Relaxed structures from a DFT study of a vacancy of Y next to interstitial H in Y2O3 (Ia-3); on the Y site with 6 O at a mean 2.28 Å

They can include metastable forms, forms that only their symmetry keeps from distorting, and reference structures, such as a clean host or a free molecule. Many lattices were held, and may come from another functional. Learned potentials proposed many of the starting structures, and made any amorphous part.

A supercell with the defect (1 H, 96 O and 63 Y atoms, charge -1, net moment 1 μB), relaxed in HSE06:
160
Lattice="0 -10.6089 -10.6089 -10.6089 10.6089 0 10.6089 0 -10.6089" pbc="T T T"
O 6.772 -6.691 -20.18
O 9.56 -9.111 -19.841
O 1.381 -0.979 -19.752
Y 7.614 -5.305 -18.569
Y -2.289 -0.01 -18.571
Y 5.289 -2.666 -18.217
Y 0.005 2.648 -18.216
O 9.235 -6.357 -17.41
O 1.388 1.051 -17.401
O 6.364 -6.809 -17.303
O 3.986 -4.182 -17.322
O -1.012 -1.527 -17.312
O 0.883 -3.597 -17.195
O 6.828 -3.936 -16.969
O -1.481 1.362 -16.963
O 3.816 -1.35 -16.945
Y 7.967 -7.612 -15.91
Y 5.288 -5.309 -15.943
Y 2.751 -3.018 -15.903
Y -2.635 -2.317 -15.918
Y -5.297 -0.004 -15.906
Y 0.025 -0.022 -15.926
Y 2.651 2.305 -15.906
O 3.833 -6.695 -14.858
O 9.127 -3.925 -14.883
O 1.509 -1.393 -14.871
O -3.799 1.372 -14.872
O -1.499 -3.926 -14.847
O 4.286 -3.83 -14.496
O -4.241 -1.495 -14.539
O 6.34 -1.488 -14.527
O 1.04 1.478 -14.538
O -1.031 3.811 -14.546
O 3.943 -9.575 -14.418
O 6.699 -6.365 -14.432
O 1.399 -4.267 -14.44
O -1.365 -1.049 -14.437
O 3.921 1.052 -14.415
Y 5.316 -7.958 -13.614
Y 0.019 -2.664 -13.622
Y -2.308 -5.301 -13.258
Y 3.008 -5.316 -13.267
Y -2.984 -0.002 -13.262
Y 2.299 -0.003 -13.263
Y 7.603 0 -13.263
Y -2.303 5.3 -13.263
Y 0 -7.956 -12.918
Y 5.303 -2.653 -12.9
Y -5.302 -2.635 -12.921
Y -0.004 2.656 -12.911
O 1.378 -6.344 -12.102
O 6.669 -4.267 -12.1
O -3.918 -4.249 -12.1
O -6.671 -1.033 -12.119
O 3.921 -1.041 -12.092
O -1.37 1.032 -12.096
O 1.383 4.255 -12.131
O 4.261 -6.802 -11.987
O -1.036 -3.815 -11.988
O 1.044 -1.495 -11.989
O -4.247 1.484 -11.991
O 6.345 1.493 -11.981
O -1.086 6.796 -12.014
O 4.265 3.832 -11.95
O 1.49 -9.211 -11.658
O -3.805 -1.379 -11.655
O 6.784 -1.375 -11.651
O 1.501 1.371 -11.663
O -1.521 3.906 -11.69
O -1.492 -6.679 -11.64
O 3.806 -3.927 -11.645
Y 0.008 -10.585 -10.634
Y 2.653 -7.606 -10.611
Y -5.278 -5.266 -10.642
Y 0.004 -5.302 -10.609
Y 5.299 -5.309 -10.608
Y -2.637 -2.99 -10.607
Y -7.97 -2.296 -10.618
Y 2.648 -2.302 -10.607
Y -5.303 0.001 -10.611
Y 0.001 0.015 -10.59
Y 5.296 0.006 -10.611
Y -2.641 2.301 -10.601
Y 7.956 2.309 -10.611
Y 2.58 3.003 -10.585
Y 0.019 5.277 -10.559
Y -2.666 7.591 -10.631
O 1.301 6.848 -9.803
O 1.491 -3.924 -9.562
O -1.48 -1.391 -9.562
O -6.794 1.389 -9.57
O 3.827 1.414 -9.551
O -3.823 3.92 -9.561
O -1.5 9.242 -9.603
O 0.891 3.614 -9.387
O 1.044 -6.795 -9.228
O -4.246 -3.815 -9.238
O -6.348 -1.477 -9.227
O 4.262 -1.479 -9.228
O -1.086 1.445 -9.215
O -4.287 6.794 -9.232
O -1.375 -4.264 -9.119
O 1.388 -1.048 -9.118
O -3.94 1.04 -9.112
O 6.694 1.035 -9.109
O -6.691 4.262 -9.119
O 3.94 4.309 -9.063
O -1.435 6.344 -9.134
Y -0.014 7.965 -8.462
H 3.505 4.879 -8.408
Y 0.001 -2.648 -8.302
Y 5.337 2.613 -8.279
Y -5.308 2.652 -8.307
Y 2.303 -5.304 -7.955
Y -7.603 0.005 -7.962
Y -3.017 5.306 -7.954
Y -2.303 0.008 -7.95
Y 3.004 0.005 -7.949
Y 0.041 2.707 -7.603
Y -5.305 7.958 -7.606
O -3.927 -1.043 -6.778
O 1.393 1.013 -6.799
O -1.42 4.278 -6.785
O -6.689 6.349 -6.794
O -3.906 9.561 -6.799
O 1.046 -3.816 -6.687
O -1.044 -1.493 -6.684
O -6.35 1.502 -6.681
O 4.284 1.476 -6.683
O -4.283 3.814 -6.677
O 3.824 -1.383 -6.347
O -1.502 1.382 -6.335
O -9.114 3.925 -6.349
O -3.827 6.688 -6.342
O 1.314 3.785 -6.12
Y 0.001 -5.301 -5.303
Y -2.655 -2.305 -5.308
Y -5.301 0.007 -5.306
Y -0.003 0.009 -5.31
Y 2.637 2.308 -5.302
Y -2.667 2.996 -5.31
Y -0.006 5.219 -5.277
Y -5.314 5.307 -5.297
Y -7.962 7.612 -5.302
O 1.489 -1.383 -4.271
O -3.826 1.388 -4.244
O -6.804 3.929 -4.241
O 1.039 1.468 -3.904
O -1.085 3.807 -3.9
O -6.35 6.805 -3.925
O -1.389 -1.044 -3.811
O -3.941 4.267 -3.802
O -9.226 6.353 -3.816
Y -0.009 -2.654 -2.991
Y -5.317 2.66 -2.981
Y 2.305 0.002 -2.664
Y -7.614 5.313 -2.635
O -1.389 1.062 -1.499
O -9.572 9.161 -1.409
O -6.768 6.7 -1.052
